Computed values

Ga2Se3 (Pnma), on the lattice of Sb2Se3 by r2SCAN+rVV10 => mean distance to the nearest neighbour 2.372 Å, mean distance from the Ga site to its first shell of neighbours 2.522 Å
tetragonal Au2HgGeTe4 (I-42m), same cell size and shape as Au2HgSiTe4 by r2SCAN => mean distance to the nearest neighbour 2.679 Å, mean distance from the Ge site to its 4 nearest neighbours 2.636 Å
hexagonal KAlSi (P-6m2) by r2SCAN (remark: doubtful: two programs disagree under PBEsol) => mean distance to the nearest neighbour 2.852 Å, lattice constant a 4.224 Å, mean distance from the Al site to its 3 nearest neighbours 2.439 Å
trigonal Cs3F2Br (P-3m1), same cell size and shape as Cs3F2Cl by r2SCAN => mean distance to the nearest neighbour 3.092 Å, mean distance from the Br site to its 6 nearest neighbours 3.501 Å